DFT results

When the Nb_Zr defect in baddeleyite (ZrO2) (q = -1, S = 1, approximate C1 symmetry) is calculated with r2SCAN on HSE06 geometries, the net unpaired spin on all niobium atoms combined is 1.39 electrons, the net unpaired spin on all oxygen atoms combined is 0.42 electrons and the net unpaired spin on all zirconium atoms combined is 0.19 electrons.